Task: estimate the r²SCAN result for GaN (wurtzite), Li content 2.08% and Zr content 4.17% of cation sites (fully relaxed, single Ga45Zr2LiN48 SQS) (remark: not checked against measurements).
Answer: longitudinal acoustic velocity along c (open circuit) 7.81 km s⁻¹

Q: What does rev-vdW-DF2 give for the surface step C2H5* + O* → CH3CH* + OH* on the (0001) face of ruthenium (remark: not checked against measurements)?
A: The energy change of the surface reaction, each species adsorbed on its own is 0.28 eV.

Task: estimate the PBE0-D3(BJ) on r2SCAN+rVV10 geometries result for the reaction Si-H + NH3 → Si-NH2 + H2 of one molecule with one Si-H bond in a-SiC:H with 42 at.% H (modeled as Si40C44H60) (for a single site chosen for its low-energy transition state, bond length 1.49 Å, the Si under attack bound to 1 H and 3 C and the departing H to 1 Si) (remark: not checked against measurements; the glass is a bond-switching model).
Answer: initial-state energy (molecule next to the bond) referenced to the free gas and the bare glass -0.36 eV

Task: estimate the RPBE//r2SCAN+rVV10 result for the reaction O-H* + Ti(OiPr)4 → O-Ti(OiPr)3* + iPrOH (first ligand exchange) on amorphous HfO2 with a surface OH concentration of 6.7 per nm² (1.19 nm² supercell) (remark: r2SCAN+rVV10 missed its lab check on barriers; crowded by its periodic images; one patch of a glass that a learned potential made).
Answer: barrier height referenced to the adsorbed state 0.24 eV, E_TS relative to separated reactants 0.98 eV and backward barrier from the adsorbed products 0.27 eV

Q: What does DD-r2SCAN give for indium at a substitutional site complexed with gold at a substitutional site in Si (spin-polarized, total moment 1 μB at charge state +1 and 2 μB at charge state 0) (remark: the spin is unsure)?
A: The mass-weighted displacement ΔQ between charge states +1 and 0 is 1.59 amu^½ Å and the maximum ionic displacement between the +1 and 0 charge states is 0.08 Å.

Task: estimate the r2SCAN-D4//ωB97X-D3(BJ) result for the gas-phase reaction Hf(CH3)2Cp2 + Si(OH)(OSiH3)3 → Hf(OSi(OSiH3)3)(CH3)Cp2 + CH4 (second reactant: a molecular model of a lone silanol; surface modeled: silica) (remark: not checked against measurements).
Answer: H(products) − H(reactants) at 298 K -209.9 kJ mol⁻¹

Q: What does r2SCAN with semicore states give for an O atom (bonded to 3 In and 1 Zn at 2.01 to 2.34 Å) in amorphous In-Ga-Zn oxide (In:Ga:Zn = 4:1:1) (defect-free, quenched sample 3) (remark: such values missed their lab check; a learned potential made the glass)?
A: The ¹⁷O quadrupolar coupling constant C_Q is 2.73 MHz.

Q: What does ωB97M-V/SMD//B3LYP-D4 give for the aqueous cleavage of the Si-O bond of SiF3-OSiH3 (a cluster model of SiO2) by HCl (3 further explicit waters, etchant at 1 mol/L, its parts already together, associative path) (remark: this method missed its lab check)?
A: The largest free energy barrier at 25 °C measured from the reactants or any preceding minimum is 75.0 kJ mol⁻¹ and the per-bond log10 TST rate (rate in s⁻¹) for 1 M preassociated etchant at T = 25 °C is -0.3.

Task: estimate the r2SCAN+rVV10//rev-vdW-DF2 result for the cleavage of adsorbed SiF3N(CH3)2 into adsorbed SiF2N(CH3)2 and one F adatom on the Si-terminated (021) face of TiSi2 in the C49 structure (lattice constants ordered a < c < b) (remark: not checked against measurements).
Answer: energy change of the surface reaction, each species adsorbed on its own -0.38 eV

Q: What does DD-PBE0 + transition-state theory with r2SCAN prefactors give for an O vacancy in amorphous Ga-Zn oxide (Ga:Zn = 1:2) (156-atom sample no. 1) (remark: a learned potential made the glass; not checked against measurements)?
A: The log10 D (cm²/s) at 100 °C, E_F at the CBM, with trapping in charge state 0 is -35.9, the log10 D (cm²/s) at 200 °C, E_F at the CBM, with trapping in charge state 0 is -28.1, the log10 D (cm²/s) at 300 °C, E_F at the CBM, with trapping in charge state 0 is -23.0 and the log10 D (cm²/s) at 400 °C, E_F at the CBM, with trapping in charge state 0 is -19.5.

Q: What does PBEsol give for layered hexagonal phase of GaN containing magnesium at 4.17% and niobium at 2.08% of the cation sites, constrained to stay flat (fully relaxed, single Ga45Mg2NbN48 SQS) (remark: not checked against measurements)?
A: The energy relative to the wurtzite phase is 409.9 meV per formula unit.

Task: estimate the DD-r2SCAN result for an oxygen–gallium divacancy in ZnGaInO4 (space group P2/m, monoclinic) (no cation disorder, O site with first shell of 2 Ga + 2 Zn at mean distance 1.99 Å, net spin moment 2 μB in charge state +1 and 1 μB in charge state 0) (remark: one charge is never the lowest (negative U)).
Answer: mass-weighted displacement ΔQ between charge states +1 and 0 3.57 amu^½ Å and maximum ionic displacement between the +1 and 0 charge states 0.29 Å

Q: What does TASK on r2SCAN geometries give for heavily As-doped Si3Ge (P-4m2) with 1.56% substitution on the Ge sublattice (1.9×10²⁰ cm⁻³) (non-SOC calculation, ordered alloy host at its undoped r2SCAN lattice constants, periodic neutral impurity array) (remark: not checked against measurements; the sampled k-points may miss some valleys)?
A: The height of the Fermi level above the conduction band bottom in the undoped crystal with the same free-electron density and a uniform neutralising background is 0.269 eV.

Q: What does HSE06 give for chromium replacing silicon in beta-Si3N4 (space group P63/m, hexagonal) (charge +1, spin 1/2, about Cs symmetry, nucleus: Cr with 4 N at 1.77 to 1.79 Å, part of the defect and with the most spin) (remark: transition-metal guests' couplings missed their lab check; the orbital term is left out, and may be large)?
A: The A_iso(⁵³Cr) is 18.9 MHz and the ⁵³Cr dipolar hyperfine coupling A_dip (A∥ = A_iso + 2A_dip) is -21.8 MHz.

Q: What does ωB97M-V//ωB97X-D3(BJ) give for gaseous RhClBr⁻ (anion of: bromochlororhodium)?
A: The spin multiplicity of the ground state is 3.

Task: estimate the optB88-vdW//rev-vdW-DF2 result for the reaction SiClN(C(CH3)(NCH3))(CH3)* → SiN(C(CH3)(NCH3))(CH3)* + Cl* on Si-terminated CoSi2(111) (remark: not checked against measurements).
Answer: energy change of the surface reaction, each species adsorbed on its own 0.16 eV

Q: What does ωB97X-D3(BJ) give for the gas-phase protolysis Ru(CH3)Cp(CO)2 + N2H4 → Ru(NH2NH)Cp(CO)2 + CH4?
A: The activation entropy at 298 K and 1 bar relative to the separated reactants on the singlet surface is -169.6 J/(mol K) and the ZPVE term in the enthalpy barrier for the singlet channel with respect to infinitely separated reactants is -10.5 kJ mol⁻¹.

Q: What does r2SCAN+rVV10 + harmonic transition-state theory on rescaled r2SCAN geometries and vibrations give for migration of the oxygen interstitial in TaN (space group P-62m, hexagonal) (via kick-out of N by O, along the fastest direction [001], p(H2O) = p(H2) = 1 bar, assuming a dilute solution and no compound formation) (remark: not checked against measurements; a lower path may have been missed; beyond the dilute limit, so only a formal value)?
A: The log₁₀[Φ/(atoms m⁻¹ s⁻¹)] at 100 °C is -44.8, the log₁₀[Φ/(atoms m⁻¹ s⁻¹)] at 400 °C is -15.5 and the log₁₀[Φ/(atoms m⁻¹ s⁻¹)] at 800 °C is -1.8.

Task: estimate the transition-state theory on r2SCAN+rVV10 result for SiH3Cl adsorbed on dehydrated surface of amorphous SiO2 bearing strained, exposed Si centers and 1.4 free OH groups per square nanometer (surface cell area 1.45 nm²) (remark: not checked against measurements; one patch of a glass that a learned potential made; the slab has a lower form).
Answer: molecular desorption activation energy from the local Arrhenius slope at 250 °C 0.37 eV, log10 of the attempt frequency for molecular desorption in s⁻¹ at 250 °C 15.7, base-10 logarithm of the rate constant for desorption of the intact molecule in s⁻¹ at 150 °C 11.3, base-10 logarithm of the rate constant for desorption of the intact molecule in s⁻¹ at 250 °C 12.1, base-10 logarithm of the rate constant for desorption of the intact molecule in s⁻¹ at 350 °C 12.7 and base-10 logarithm of the rate constant for desorption of the intact molecule in s⁻¹ at 450 °C 13.1

Task: estimate the HSE06 on r2SCAN geometries result for an O atom (bonded to 2 In, 1 Ga and 1 Zn at 1.86 to 2.28 Å) in amorphous In-Ga-Zn oxide (In:Ga:Zn = 1:1:2) (defect-free, quenched sample 4) (remark: such values missed their lab check; a learned potential made the glass).
Answer: ¹⁷O quadrupolar coupling constant C_Q -4.26 MHz

Q: What does PBE0-D3(BJ)/SMD//B3LYP-D4 give for Si-N scission by H3PO4 (aqueous, H-rich nitride or polysilazane cluster model SiH2(NH2)-NHSiH3) (3 added explicit waters, c(etchant) = 1 mol/L, along the associative path) (remark: this method missed its lab check; the change with temperature is unreliable; probably overstates the barrier, as another protonated group would leave first; ωB97M-V's Si-N barriers are far below those from measured etch rates)?
A: The log10 k (Eyring, per bond, k in s⁻¹, 80 °C, 1 M etchant) is 8.1 and the log10 k (Eyring, per bond, k in s⁻¹, 160 °C, 1 M etchant) is 9.0.

Q: What does HSE06+rVV10 on r2SCAN+rVV10 geometries give for one Pd atom on free-standing monolayer graphene with a pore from four removed atoms (one C and its three nearest neighbours) edged by 6 atoms each bearing one H (remark: the same calculation in r2SCAN+rVV10 missed its lab check)?
A: The E_b at the lowest-energy site, relative to the free atom (positive = bound) is 1.84 eV, the energy of the transition state for crossing the sheet, with the free atom as zero is -1.30 eV, the ΔE at the most stable site, relative to an adatom on the defect-free sheet is -0.65 eV and the E_TS for penetration vs. adatom on the pristine sheet is -0.12 eV.

Task: estimate the optB88-vdW//rev-vdW-DF2 result for the reaction MoCl* + H* → Mo* + HCl* on Si-terminated Mo5Si3(110) (remark: this method puts whole depositions too far uphill).
Answer: energy change of the surface reaction, each species adsorbed on its own 2.52 eV

Task: estimate the PBEsol result for the [010]-oriented step edge on the aluminum-terminated (100) face of AlNi (space group Pm-3m, cubic) (unreconstructed single-layer step, vicinal (301) surface, terrace width 8.6 Å, most stable edge termination in PBEsol at mid-range chemical potentials, lowest-coordinated atom 8-fold Al, deficit of 0.5 Al atoms per period relative to bulk plus terraces) (remark: the same calculation in r2SCAN+rVV10 missed its lab check; not converged with the slab's thickness or the k-mesh).
Answer: step formation energy per period at chemical potentials midway between the elemental limits 43 meV, ledge energy per unit length at the centre of the chemical potential window set by the pure elements 14.9 meV/Å, step energy per repeat unit under Ni-rich conditions (Δμ_Ni = 0 relative to elemental Ni) -297 meV and step energy per repeat unit under Al-rich conditions (Δμ_Al = 0 relative to elemental Al) 382 meV